Computed values

Q: What does evGW0 from r2SCAN give for Ba2SeO5 in I4mm?
A: The minimum direct band gap (evGW0) is 5.02 eV.